First-principles data

crystal; system; method; remark; result
amorphous phase of InGaZnO₄ (270 K/ps quench); "O atom (neighbours Ga at 1.87 Å (which has 4 O), In at 2.15 Å (4 O), In at 2.15 Å (5 O); 2.56 Å from the defect) at an O vacancy holding two H (charge 0; as two H on metals; the missing O was bonded to 2 In, 1 Ga and 1 Zn; nearest metals Ga at 1.8 Å, In at 2.2 Å, In at 2.3 Å, Zn at 2.3 Å and In at 3.6 Å)"; r2SCAN ΔSCF; "not checked against measurements; a learned potential made the glass"; O 1s BE shift vs. mean O BE of the defect-free film 0.47 eV
amorphous SiO2 of ordinary density, built by bond switching; one Ne atom, at one cell's bottleneck, in a ring of 7 Si and 7 O atoms, centred 2.41 Å from the nearest atom of the undisturbed glass, closest contact Ne to O 2.49 Å; transition-state theory on r2SCAN+rVV10; "this method missed its lab check on average over such films; the glass is a bond-switching model; uncertain by an order of magnitude or more; this model of silica is too open, and so too permeable"; "log10 P at 25 °C for that cell (dilute-gas permeability P in mol/(m·s·Pa)) -15.7; log10 P at 200 °C for that cell (dilute-gas permeability P in mol/(m·s·Pa)) -15.0; log10 P at 400 °C for that cell (dilute-gas permeability P in mol/(m·s·Pa)) -14.6; log10 P at 900 °C for that cell (dilute-gas permeability P in mol/(m·s·Pa)) -14.1"
hydroxylated monoclinic HfO₂(1̄11) slab carrying 2.3 bridging and 2.3 terminal OH groups per square nanometer; band of the O-H stretch of OH bonded to Hf (one mode per cell) at the reacting site before the step OH* + aniline → NHPh* + H2O, cell covering 1.3 square nanometres; rev-vdW-DF2; such values missed their lab check in r2SCAN+rVV10; harmonic wavenumber 3684 cm-1
reaction MoO2(acac)2* + O* → MoO2(acac)* + CH3C(O)2CHC(CH3)O* on Mo(321); acac: acetylacetonate; RPBE//rev-vdW-DF2; this method puts whole depositions too far uphill; reaction energy at infinite separation of the adsorbed species -0.70 eV
reaction Si(CH3)(OC(CH3)(CHC(CH3)(O)))* → acac* + SiCH3* on Ru(0001); acac: acetylacetonate; rev-vdW-DF2; -; "Si-O bond length in the transition state (breaking bond) 2.51 angstrom; transition-state imaginary-mode wavenumber with immobile slab atoms, sign dropped 114 cm-1; net adsorbate charge at the transition state from Bader analysis -0.16 e; ZPE(TS) − ZPE(reactant state) -0.05 eV"
silicon (Si); complex of a substitutional As impurity and a substitutional Te impurity, charge +1, atom: Si with 3 Si at 2.33 to 2.35 Å and 1 Te at 2.59 Å, 2.6 Å from the defect; r2SCAN ΔSCF; "such values missed their lab check; one k-point can split like atoms by about 0.3 eV; the frozen core may make Si's shifts 10 to 20% too large"; "Si 2p binding energy shift with respect to the pristine bulk 0.80 eV; initial-state contribution to the Si 2p core-level shift relative to the perfect crystal 0.87 eV; core-hole screening component of the silicon 2p XPS chemical shift vs. the defect-free crystal -0.07 eV"